Computed values

According to PBE+D3(BJ), tetragonal thallium iodide TlI3 [I4/mmm] (remark: doubtful) has a density of states N(E) averaged over approximately EF ± 0.2 eV of 0.595 states/eV per atom and a mean carrier speed at the Fermi energy of 7.073 10⁵ m/s.
According to GGA-PBE, GaAlN2O8 [C2] has a Hill-averaged shear modulus GH of 31.83 GPa and a Young's modulus (Voigt–Reuss–Hill average) of 77.33 GPa.
At the GGA-PBEsol level, beta-Ga2O3 [C2/m] (+3% uniaxial strain along [010]) shows a lattice parameter a of 12.09 Å, a b-axis length of 3.142 Å, a length of lattice vector c of 5.818 Å, a D_calc of 5.809 g/cm3, an average nearest-neighbour interatomic distance of 1.868 Å and a shortest O–neighbor distance in the first coordination shell of 1.840 Å. Experiment gives Ga2O3 (C2/m) a = 4.982, c = 13.433 Å (298 K, on the paper's own axes). Experiment gives unstrained Ga2O3 (β, C2/m) a density of 5.95 g/cm³.
According to PBE+D3(BJ), monoclinic Al3B5N8 [Pm] has a shortest N–neighbor distance in the first coordination shell of 1.379 Å and a longest N bond length in the first coordination shell of 1.589 Å.
At the GGA-PBEsol level, hexagonal AgSc2SiN4 [P-6m2] shows a mean atomic volume of 12.2 Å³ per atom.
According to AM05, tetragonal zinc aluminum oxide ZnAl2O4 [I4/mmm] has a calculated VBM–CBM gap of 0.00 eV.
At the WC level, Ba2IrO4 [I4/mmm] shows a density of states N(E) averaged over approximately EF ± 0.2 eV of 0.475 states/eV per atom.
According to GGA-PBE, trigonal ordered Sc0.25In0.5Ga0.25N [P3m1] (at 10 gigapascals) has a calculated lowest direct bandgap of 1.044 eV.
At the GGA-PBE level, trigonal intermetallic Ni2CuAl2 [P3m1] (remark: doubtful: it includes the strain energy of another functional's geometry) shows a ΔHf of -0.36 eV/atom.
At the r2SCAN meta-GGA level, rhombohedral InBAsBi [R3m] (at the lattice parameters of InBAsSb) shows a calculated VBM–CBM gap of 0.00 eV.
According to GGA-PBEsol, YScO3 [R3c] (remark: doubtful) has an electron effective mass m* of 1.06 m0.
At the LDA (VWN) level, hexagonal lithium silver phosphide Li2AgP [P6_3/mmc] (at 4.5 gigapascals) shows a density of states N(E) averaged over approximately EF ± 0.2 eV of 0.076 states/eV per atom.
According to HSE06 hybrid DFT, MgMnTe2 [P-4m2] (remark: not the ground state) has a calculated VBM–CBM gap of 2.37 eV.
At the PET-OMAD-S (machine-learned potential) level, tetragonal cesium lead tin bromide Cs2PbSnBr6 [P4/mmm] shows a mean atomic volume of 39.3 Å³ per atom.
According to GGA-PBEsol, hexagonal Li3Sb [P6_3/mmc] (at 1.5 gigapascals) (remark: without LO-TO splitting) has a highest-frequency Γ mode without LO–TO splitting of 450 cm-1.
According to r2SCAN meta-GGA, CoTaO4 [I41md] has a largest single-site spin moment (m_max) of 2.970 μ_B.
At the GGA-PBEsol level, tetragonal ordered SrHf0.5Zr0.5O3 [I4/m] (ε_biax = -0.8% in the (001) plane) (remark: doubtful) shows a hole effective mass (harmonic mean over directions) of 0.812 m0.
According to optB88-vdW, monoclinic barium lanthanum tantalum oxide Ba2LaTaO6 [C2/m] has a calculated lowest direct bandgap of 3.652 eV.
At the GGA-PBEsol level, trigonal In6As3SbP2 [P31m] (ε_[0001] = -1%, uniaxial) shows a lattice parameter a of 7.453 Å, a length of lattice vector c of 6.983 Å, a D_calc of 5.425 g/cm3, an average nearest-neighbour interatomic distance of 2.597 Å, a shortest As–neighbor distance in the first coordination shell of 2.631 Å and a longest As bond length in the first coordination shell of 2.633 Å.
At the GLLB-SC level, rhombohedral Ba3AsPO8 [R3m] (ε_[0001] = +1.5%, uniaxial) (remark: doubtful) shows a hole effective mass (harmonic mean over directions) of 3.073 m0.
According to MS2, trigonal ordered MoS1.5Te0.5 [P-3m1] (P3m1 ordering, 5% unlike pairs) (remark: doubtful: it includes the strain energy of another functional's geometry) has an energy measured from that of the P3m1 ordering with an unlike-pair fraction of 20% of 2.197 meV atom⁻¹.
At the PBE+U level, orthorhombic lithium cobalt chromium oxide Li2CoCrO4 [Imma] shows a net magnetic moment μ of 0.00 Bohr magnetons per atom.
According to HSE06@PBE, hexagonal ordered YIn0.5Ga0.5O3 [P-6m2] (at 3 gigapascals) has a calculated lowest direct bandgap of 4.092 eV.
According to GGA-PBE, rhombohedral intermetallic Mn2Fe4CdSn [R-3m] has a net magnetic moment μ of 1.78 Bohr magnetons per atom.